Oxygen at the sulfur position (site 4 of 7) in In8SeS7 (space group #6) (1 of 14 replaced) was studied in r2SCAN0, where its computed widest gap near the Fermi level equals 3.029 eV and its computed gap between filled and empty levels equals 3.029 eV.

The (100) surface of Ir3Pt (space group I4/mmm) (7.7 Å film) was studied in r2SCAN+SOC (remark: doubtful: it includes the strain energy of another functional's geometry), where its surface energy equals 2.77 J/m².

The (11-20) facet of rubidium potassium silver telluride (RbKAg2Te2) (space group #164) (slab thickness = 11.8 Å) was studied in WC, where its computed smallest direct gap equals 1.329 eV.

potassium vanadium chloride (KV2Cl6) (space group #162) was studied in r2SCAN, where its net moment equals 0.56 μB per atom.

The (001) facet of intermetallic La2PdNiCu (space group #11) (slab thickness = 14.0 Å) was studied in PBEsol, where its surface energy equals 1.09 J/m².

Within PBEsol, intermetallic Mn2Zn5 (space group #15) (remark: not the ground state) is found to have a bulk modulus of 102 GPa.

The neutral zinc vacancy (next to 2 Ni and 8 Zn) in intermetallic YNiZn11 (space group #2) (26-atom simulation cell) was studied in PBEsol, where its density of states within about 0.4 eV of the Fermi level equals 0.398 states/eV per atom.

Within r2SCAN+D3(BJ)-ATM, the (100) facet of strontium dioxide (space group #71) (slab thickness = 10.5 Å) is found to have an ionization potential of 3.38 eV.

The neutral molybdenum vacancy (next to 6 Mo and 2 Ti) in intermetallic TiMo8 (space group #139) (in the titanium-rich limit, using a cell of 27 atoms) was studied in r2SCAN (remark: doubtful), where its defect formation energy equals 3.56 eV.

Within rev-vdW-DF2, gold at the silver position in intermetallic Sr2YAg2 (space group #127) (1 of 12 replaced) is found to have a density of states within about 0.4 eV of the Fermi level of 0.887 states/eV per atom.

V5MnRu4 (space group P4/mmm) was studied in BEEF-vdW (remark: doubtful: it includes the strain energy of another functional's geometry), where its energy of formation equals -0.24 eV per atom.

The neutral nickel vacancy (site 2 of 3) in yttrium manganese nickel phosphide (Y2MnNi4P3) (space group #115) (40-atom simulation cell) was studied in r2SCAN, where its density of states within about 0.4 eV of the Fermi level equals 0.511 states/eV per atom, its spin polarisation near the Fermi level equals 1.55 %, its net spin moment of the cell equals 16.21 μB and its largest spin moment on one atom equals 3.667 μB.

Within r2SCAN+SOC, the (10-11) facet of intermetallic Au4InGa2 (space group #166) (slab thickness = 3.6 Å) is found to have a work function of 4.52 eV.

Within PBEsol, a neutral scandium-on-gallium antisite in scandium gallium antimonide (Sc10Ga3Sb3) (space group #189) (32-atom simulation cell) is found to have a density of states within about 0.4 eV of the Fermi level of 0.929 states/eV per atom.

Within HSE06, ScCuOS (space group #129) (remark: doubtful: the cells may differ in a second way, such as a distortion that only some of them made, so their differences needn't come from the stated change) is found to have a computed band gap of 2.79 eV.

The (111) surface of Hf6Al2N (space group Fm-3m) (20.1 Å film) was studied in TM, where its density of states within about 0.2 eV of the Fermi level equals 0.967 states/eV per atom.

Within r2SCAN, a neutral Ru vacancy (site 2 of 2) in Ru (space group R-3m) (36-atom cell, from the pure elements) is found to have a defect formation energy of 2.66 eV.

Within PBEsol, phosphorus at the sulfur position (site 2 of 2) in magnesium cadmium sulfide (MgCd2S3) (space group #71) (1 of 15 replaced) is found to have a substitution energy of 2.46 eV.

A slab cut parallel to the (110) plane of intermetallic CaYPt2 (ca. 10 Å thick, in the ordered crystal's own setting) was studied in r2SCAN, where its work function equals 3.20 eV.

Cd4Pt4Si3Ge (space group #6) was studied in r2SCAN, where its volume equals 17.2 Å³ per atom.

intermetallic TaMoFe4 (space group #164) was studied in r2SCAN (remark: doubtful: it includes the strain energy of another functional's geometry), where its energy of formation equals 0.12 eV per atom.

Within r2SCAN, MgHgZn2S4 (space group Cm) is found to have a mean electron mass of 0.19 electron masses.

The (001) facet of intermetallic MoRh2 (space group #62) (slab thickness = 12.3 Å) was studied in PBEsol, where its surface energy equals 3.21 J/m².

The (101) facet of intermetallic Au2In (space group #140) (slab thickness = 6.8 Å) was studied in r2SCAN+D3(BJ)-ATM, where its density of states within about 0.2 eV of the Fermi level equals 0.243 states/eV per atom.